Computed values

At the r2SCAN with semicore states level, a Ga atom (bonded to 5 O at 1.82 to 2.19 Å) in amorphous-phase Ga₂O₃ (defect-free, melt-quenched sample 3) (remark: such values missed their lab check; a learned potential made the glass; the sign means little, as η is near 1) shows a ⁷¹Ga quadrupole coupling constant (C_Q) of 22.8 MHz.
At the HSE06 on r2SCAN geometries level, a Ga atom (bonded to 4 O; 3.96 Å from the defect) at an O vacancy holding two H (charge +2; as one H on metal and a hydroxyl; the missing O was bonded to 2 Ga and 1 Zn; nearest metals Ga at 2.0 Å, Zn at 2.1 Å, Ga at 2.5 Å, Ga at 3.1 Å and In at 3.4 Å) in amorphous InGaZnO4 (remark: such values missed their lab check; a learned potential made the glass; the sign means little, as η is near 1) shows a ⁷¹Ga quadrupole coupling constant (C_Q) of 7.5 MHz.
According to r²SCAN, a Ga atom (bonded to 4 O; 3.43 Å from the defect) at an O vacancy holding one H (charge +1; as H on metal; the missing O was bonded to 1 In, 2 Ga and 1 Zn; nearest metals Ga at 2.0 Å, Ga at 2.2 Å, Zn at 2.2 Å, In at 2.6 Å and Ga at 2.9 Å) in amorphous In-Ga-Zn oxide (In:Ga:Zn = 2:3:1) (remark: such values missed their lab check; a learned potential made the glass; includes a lasting rearrangement of the glass; the sign means little, as η is near 1) has a ⁷¹Ga quadrupole coupling constant (C_Q) of 12.1 MHz and an EFG asymmetry parameter η of 0.99.
According to LAK on r2SCAN geometries, a Ga atom (neighbours O at 1.85, 1.87, 1.89 and 2.08 Å; H at 1.76 Å; nearest metal In at 3.12 Å; 1.76 Å from the defect) at interstitial H (charge -1; as H on metal; nearest metals Ga at 1.8 Å, In at 2.1 Å, Zn at 2.6 Å, Zn at 2.7 Å and In at 3.0 Å) in non-crystalline In–Ga–Zn oxide with [In]:[Ga]:[Zn] = 2:1:1 (remark: such values missed their lab check; a learned potential made the glass; usually not the lowest form at this charge) has a ⁷¹Ga quadrupole coupling constant (C_Q) of -11.9 MHz and an EFG asymmetry parameter η of 0.68.